Computed values

Compound  Space group  System  Method  Remark  Isotropic ¹⁷⁷Hf hyperfine coupling a [MHz]  Axial ¹⁷⁷Hf hyperfine coupling b (A∥ = a + 2b) [MHz]
monoclinic HfO2  P21/c  S_O-Sn_Hf associate, charge +1, spin 1/2, on the O site with 3 Hf at a mean 2.08 Å, about C1 symmetry, nucleus: Hf with 6 O at 2.03 to 2.23 Å and 1 S at 2.82 Å, 2.82 Å from the atom with the most spin  HSE06  this charge is never the stable one; the isotropic part lacks core polarization  7.17  4.13
HfZrO4  Pc  W_Hf-O_i associate, polar orthorhombic phase, Hf and Zr in alternate (001) planes, charge -1, spin 1/2, about C1 symmetry, nucleus: Hf with 7 O at 2.07 to 2.26 Å, 3.6 Å from the atom with the most spin  PBEsol on HSE06 geometries  hardly checked against measurements for such a metal; the isotropic part lacks core polarization  9.03  0.58